DFT-r2SCAN run on NaKCsF3 in #11 finished: electron effective mass along a direction 6° from the reciprocal axis c* = 0.47 m0, electron m* at 6° relative to the a axis = 0.53 m0, electron effective mass along the b axis = 0.56 m0